Calculated properties

- amorphous Ga-Zn oxide (Ga:Zn = 1:2), Ga atom (bonded to 4 O; 3.02 Å from the defect) at interstitial H (charge -1; as a hydroxyl; nearest metals Zn at 2.3 Å, Zn at 2.4 Å, Zn at 2.6 Å, Zn at 2.7 Å and Ga at 3.0 Å): LAK on r2SCAN geometries (remark: such values missed their lab check; a learned potential made the glass; metals trap two of the electrons, and in HSE06 such forms are almost never as stable as charge +1; includes a lasting rearrangement of the glass) ⁷¹Ga QCC (C_Q) 20.5 MHz
- gaseous MoCp2Br2, name: dibromobis(cyclopentadienyl)molybdenum: binary-encounter-Bethe (BEB) theory on G0W0 levels//ωB97X-D3(BJ) (remark: not checked against measurements) total electron impact ionisation cross-section at 8 eV 0.308 Å², total electron impact ionisation cross-section at 10 eV 2.12 Å², total electron impact ionisation cross-section at 12 eV 5.57 Å², total electron impact ionisation cross-section at 15 eV 10.9 Å², total electron impact ionisation cross-section at 20 eV 19.5 Å², total electron impact ionisation cross-section at 30 eV 31.0 Å²
- HF-modified Ge(100) (1.6 HF nm⁻² added to the bare p(2×2) buckled-dimer surface), recoil ejection of F from the surface, momentum imparted along the outward normal to the topmost atom, F, held to the surface by 1 F-Ge bond, 1.28 nm² surface cell at 0 K: r²SCAN (remark: on a coarse k-mesh that may miss the band edges) theoretical band-gap energy of the slab before the impulse is applied 0.79 eV
- the aqueous cleavage of the Ti-O bond of Ti(OSiH3)2(OH)-OSiH3 (a cluster model of a silicate of Ti) by OH⁻, 3 further explicit waters, etchant at 1 mol/L, hydrolysis: LC-ωPBE-D3(BJ)/SMD//B3LYP-D4 (remark: this method missed its lab check; the metal has fewer neighbors than in many solids, so may react far more easily than its film; the metal may hold too few waters; ωB97M-V's barriers on metals are below measured ones; forms with a further bridge, which can be much lower, were left out) free energy of activation ΔG_act (25 °C, max. rise from reactants or any prior minimum) 29.8 kJ/mol, log10 of the reaction rate per bond in 1/s from the Eyring equation at 25 °C with 1 M etchant 7.6
- amorphous In-Ga-Zn oxide (In:Ga:Zn = 2:1:2), O atom (bonded to 3 In; 3.87 Å from the defect) at interstitial H (charge -1; as H on metal; nearest metals In at 1.8 Å, Zn at 1.9 Å, Ga at 2.7 Å, Zn at 2.8 Å and In at 3.6 Å): LAK on r2SCAN geometries (remark: such values missed their lab check; a learned potential made the glass; usually not the lowest form at this charge; includes a lasting rearrangement of the glass) oxygen-17 quadrupolar coupling C_Q 3.99 MHz
- InGaZnO4 (R3m) with [Si_Zn] = 4.9×10²⁰ cm⁻³ (4% of all Zn sites), periodically doped crystal, Ga and Zn segregated by layer, neutral dopants in a C_s configuration, cell held at the pristine r2SCAN size and shape, no spin-orbit interaction: r²SCAN (remark: not checked against measurements) number of free electrons per dopant atom 2
- InAs (indium monoarsenide), vacancy on the As sublattice, in the q = +1 charge state: PBEsol (partly with r2SCAN force constants) + T-matrix (remark: not checked against measurements; the defect's scattering is probably a little low; a charged defect's resonance can depend on the cell's size; the host's gap nearly or wholly closes in this functional; a lower structure may have been missed; this charge state may not be the stable one) lowest frequency of resonant phonon scattering, identified from phase shifts, sharp or broad 0.94 THz
- reaction Al(EtCp)* → Al* + (EtCp)* on Al/Ru-terminated RuAl(110): rev-vdW-DF2 (remark: this method missed its lab check; the barrier may be too low, as DFT didn't follow the whole path; DFT didn't follow the whole path) forward barrier E_a,fwd, referenced to the adsorbed reactant 0.54 eV, apparent activation energy relative to the gas-phase reactant -2.69 eV
- isolated Ni adatom at a close-packed step edge of Ta(110): transition-state theory on RPBE with PBEsol's prefactor (remark: the same calculation in r2SCAN+rVV10 missed its lab check on barriers) jump rate per path parallel to the step at its foot, 25 °C 55000 s⁻¹, jump rate per path parallel to the step at its foot, 100 °C 1.9e+06 s⁻¹, jump rate per path parallel to the step at its foot, 250 °C 1.1e+08 s⁻¹, jump rate per path parallel to the step at its foot, 400 °C 1.1e+09 s⁻¹
- otherwise H-terminated Si(001)-(2×1), reaction GeCl4(g) → GeCl3* + Cl* (dissociative adsorption) at neighbouring atoms of two dimers in one row (bare Si and bare Si), A = 2.36 nm² per surface cell: rev-vdW-DF2//r2SCAN+rVV10 (remark: r2SCAN+rVV10 missed its lab check on barriers; a lower path may exist) activation energy from the adsorbed state 0.06 eV, ΔE‡ measured from the infinitely separated reactants -0.33 eV, energy barrier of the reverse step 3.00 eV, overall reaction barrier, maximum energy rise from any state to a subsequent state 0.06 eV
- hydroxylated wurtzite ZnO(0001) surface with 5.6 OH per nm² in bridge sites, N atom (in C5H14NOSn; bonded to 2 C and Sn, and to Zn of the surface) of the adsorbed product of the step O-Sn(iPr)(NMe2)2* + H2O → O-Sn(iPr)(NMe2)(OH)* + HNMe2 (earlier: Sn(iPr)(NMe2)3 binds at O-H and loses NMe2 as HNMe2), surface coverage 0.92 nm⁻²: r2SCAN+rVV10 (remark: the slab has an unscreened polarization field; the product may have lower forms) r(N-C) 1.47 Å, r(N-Sn) 2.30 Å, N–Zn bond length to the surface 2.05 Å, z − z(top heavy atom of the adsorbate-free surface) 1.0 Å
- Ni(PF3)4 on Ni/Si-terminated NiSi(111) with 2.6 preadsorbed N(CH3)2 per nm², in-plane cell area 1.54 nm²: rev-vdW-DF2 (remark: this method missed its lab check on clean surfaces) binding energy to the surface (negative if bound) -0.48 eV, ΔΔE_ads vs. clean surface (positive = weaker binding) 0.05 eV
- B1 lead sulphide, Pb-site Ga: HSE (remark: a charge may not be stable; a further charge may be stable; this method missed its lab check) q_max (stable charge states) 1 e, lowest stable charge state q -1 e
- scandium-doped HfO2 in the polar Pca2_1 phase, Sc on 6.25% of cation sites with compensating V_O on 1.56% of O sites, (001) thin film, +3% epitaxial strain, one Hf30Sc2O63 SQS supercell, lowest unconstrained path found for ferroelectric switching of 32 f.u.: r2SCAN+rVV10 volume per cation at the transition state 34.75 Å^3, theoretical VBM–CBM gap (at the transition state) 4.0 eV
- CHCCHCC on Al/Co-terminated CoAl(110) with 14.3 preadsorbed Al atoms/nm², in-plane cell area 0.91 nm²: rev-vdW-DF2 (remark: the surface itself rearranges) change in work function due to adsorption 0.11 eV, highest harmonic vibrational frequency of the adsorbate 2994 cm^-1
- A-lanthanum(III) oxide, complex formed by H in an interstitial position and La-site Hf, charge 0, at a 4-fold site of O, Cs symmetry, local vibrational mode: the 2nd highest of 5: HSE06 at r2SCAN's lattice harmonic mode frequency ω (70-site supercell, Brillouin zone sampled at one point) 947 cm^-1